Simulation summary

We ran r²SCAN+rVV10 on a loss peak (mostly the O-H stretch of OH bonded to Hf; the higher in wavenumber of 2 such) in the infrared difference spectrum (after less before, reacting groups only, field normal to the surface, 20 cm-1 line width) of the step Hf-O-H* + AlMe3 → Hf-O-AlMe2* + CH4 (earlier: HfCl4 binds at O-H and loses Cl as HCl, then H2O replaces the grafted group's Cl with OH, releasing HCl (three times)) on SiO2(101) (α-cristobalite, 4.9 single silanols/nm²) (cell covering 1.6 square nanometres) (remark: not checked against measurements; the product may have lower forms) and found that its loss of infrared intensity per cell, expressed as that of a single line of equal height is 100 km/mol. When a loss peak (mostly the O-H stretch of hydrogen-bonded OH bonded to two Hf) in the infrared difference spectrum (after less before, reacting groups only, field normal to the surface, 20 cm-1 line width) of the step O-H* + O-HfCl3* → (O)2HfCl2* + HCl (earlier: HfCl4 binds at O-H and loses Cl as HCl) on amorphous HfO2 surface with 6.7 OH groups per nm² (cell covering 1.2 square nanometres) is calculated with r²SCAN+rVV10 (remark: not checked against measurements; one small patch, and a learned potential made the glass; the product may have lower forms), the loss of infrared intensity per cell, expressed as that of a single line of equal height is 300 km/mol. When a loss peak (mostly the bend of OH bonded to three Al) in the infrared difference spectrum (after less before, reacting groups only, field normal to the surface, 20 cm-1 line width) of the step O-H* + SiMe3(NMe2) → O-SiMe3* + HNMe2 on hydroxylated α-Al2O3(1-102) surface with 4.1 terminal and 4.1 bridging OH groups per nm² (cell covering 1.2 square nanometres) is calculated with r²SCAN+rVV10 (remark: not checked against measurements; the product may have lower forms), the loss of infrared intensity per cell, expressed as that of a single line of equal height is 19 km/mol. When a loss peak (mostly the O-H stretch of OH bonded to Ga and In) in the infrared difference spectrum (after less before, reacting groups only, field normal to the surface, 20 cm-1 line width) of the step O-H* + Si(OEt)4 → O-Si(OEt)3* + EtOH on amorphous InGaZnO4 surface with 6.9 OH groups per nm² (cell covering 1.2 square nanometres) is calculated with r²SCAN+rVV10 (remark: not checked against measurements; one small patch, and a learned potential made the glass; the product may have lower forms), the loss of infrared intensity per cell, expressed as that of a single line of equal height is 13 km/mol. We ran r²SCAN+rVV10 on a loss peak (mostly the Si-H stretch of SiH bonded to three Mo) in the infrared difference spectrum (after less before, reacting groups only, field normal to the surface, 20 cm-1 line width) of the step SiH3* → SiH2* + H* (earlier: SiH4 dissociates at its bond to H) on Mo(110) with no preadsorbed species (cell covering 1.1 square nanometres) (remark: not checked against measurements; the product may have lower forms) and found that its loss of infrared intensity per cell, expressed as that of a single line of equal height is 30 km/mol. When a loss peak (mostly the rock of CH3 bonded to N) in the infrared difference spectrum (after less before, reacting groups only, field normal to the surface, 20 cm-1 line width) of the step NMe2* + H* → HNMe2 (earlier: HNMe2 dissociates at a bond to H) on Ir(111) with no preadsorbed species (cell covering 1.0 square nanometres) is calculated with r²SCAN+rVV10 (remark: not checked against measurements; the product may have lower forms), the loss of infrared intensity per cell, expressed as that of a single line of equal height is 1.4 km/mol. When a loss peak (mostly the C-H stretch of CH3 bonded to N; the higher in wavenumber of 2 such) in the infrared difference spectrum (after less before, reacting groups only, field normal to the surface, 20 cm-1 line width) of the step NMe2* + H* → HNMe2 (earlier: HNMe2 dissociates at a bond to H) on Rh(111) with no preadsorbed species (cell covering 1.0 square nanometres) is calculated with r²SCAN+rVV10 (remark: not checked against measurements; the product may have lower forms), the loss of infrared intensity per cell, expressed as that of a single line of equal height is 43 km/mol. We ran r²SCAN+rVV10 on a loss peak (mostly the Si-H stretch of SiH bonded to two Si and Sn) in the infrared difference spectrum (after less before, reacting groups only, field normal to the surface, 20 cm-1 line width) of the step H* + H* → H2(g) (at the two atoms of one dimer (Si-H and Sn-H)) on otherwise bare Si(001)-2×1 (cell covering 2.4 square nanometres) (remark: not checked against measurements; the product may have lower forms) and found that its loss of infrared intensity per cell, expressed as that of a single line of equal height is 9.9 km/mol.